Computed values

MnFe (P$\bar{6}$m2) by DFT-HSE06 => near-Fermi-level density of states (DOS, window half-width ≈ 0.2 eV) 0.845 states/eV per atom, average band velocity magnitude at E$_{F}$ 4.790 10⁵ m/s
Ca$_{3}$MgO$_{4}$ (P4/mmm), N$_{O}$ center (next to 6 Ca), 1 out of 16 by DFT (LDA) => total spin magnetic moment of the cell 0.998 μ_B, maximum spin magnetic moment on a single atom 0.481 μ_B
YScIrZn(110) slab (F$\bar{4}$3m), 9.5 Å thick by DFT-r2SCAN => near-Fermi-level density of states (DOS, window half-width ≈ 0.2 eV) 0.769 states/eV per atom
alpha-silver gallium oxide (R$\bar{3}$m), Cr$_{Ga}$ center, with 14.3% chromium by DFT-HSE06 (remark: doubtful: two programs disagree under PBEsol) => maximum spin magnetic moment on a single atom 2.896 μ_B
BaPb$_{4}$Se$_{5}$(010) slab (Immm), 12.4 Å thick by DFT-PBEsol => ionization potential 4.2 eV
PbSnSSe(010) slab (Cm), 8.5 Å thick by DFT-HSE06 => electron affinity 3.9 eV
SrCu2SiS4 (I-42m), (100) surface, 6.1 Å film by DFT-r2SCAN => electron affinity 3.3 eV
In2Al2N3Sb (Pm), neutral In-on-Al antisite (site 4 of 4), 32-atom cell by DFT-HSE06 => near-Fermi-level density of states (DOS, window half-width ≈ 0.4 eV) 0.101 states/eV per atom